Simulation summary

When Si substituting for Sn in AuCu4Sn (space group F-43m) (1 in 4) is calculated with r2SCAN meta-GGA, the average distance from the dopant site to its 16 nearest neighbors is 2.945 Å and the volume change per atom is -0.388 %.
We ran r2SCAN meta-GGA on Ta substituting for Y in Y2IrPt3Al4 (space group P-4m2) (1 in 8) (remark: doubtful: the result may have an error that comes from the set-up or the analysis) and found that its average distance from the dopant site to its 16 nearest neighbors is 3.232 Å.